DFT results

Crystal & Theory & Result \\
\hline
I4/mmm NbPd3(001) on R-3c LaAlO3(01-12) & r2SCAN+rVV10 & shortest interatomic distance across the interface 1.92 Å \\
Cmcm YSi(010)/Pna2$_{1}$ ZnCl$_{2}$(010) interface & r2SCAN+rVV10 & shortest interatomic distance across the interface 2.37 Å; interface dipole barrier -2.25 eV \\
Pm-3m MgAg(111)/P6$_{3}$mc CdS(10-10) interface & r2SCAN+rVV10 & shortest interatomic distance across the interface 2.44 Å; interface dipole barrier -1.21 eV \\
P63/mmc Be(10-10) on P21/c ZrO2(11-1) & r2SCAN+rVV10 & shortest interatomic distance across the interface 1.58 Å; interface dipole barrier 0.87 eV \\
Amm2 BaTiO$_{3}$(100)/Cmc2$_{1}$ SrBi$_{2}$Ta$_{2}$O$_{9}$(100) interface & r2SCAN+rVV10 & shortest interatomic distance across the interface 1.98 Å \\
Fm-3m TaC(100) on R-3m CaCN2(01-12) & r2SCAN+rVV10 & shortest interatomic distance across the interface 2.35 Å; interface dipole barrier 0.93 eV \\
I4/mmm Gd$_{2}$BiO$_{2}$(001)/C222$_{1}$ BaNb$_{2}$O$_{6}$(021) interface & r2SCAN+rVV10 & shortest interatomic distance across the interface 2.18 Å; interface dipole barrier 0.82 eV \\
P63/mmc Ta4AlC3(0001) on Cmcm BaPdS2(110) & r2SCAN+rVV10 & shortest interatomic distance across the interface 2.27 Å; interface dipole barrier 1.08 eV \\